| Formula | Space group | Method | InGa2Al3P6–InGa2Al3N6 mixing energy (P1 endmembers as reference) [meV/atom] |
|---|---|---|---|
| Al3Ga2InNP5 | Cm | DFT-PBE | 100.4 |